CdHg4Se5 (I-4), -3% biaxial strain in the (001) plane by r²SCAN -> strain normal to the (001) plane 4.422 %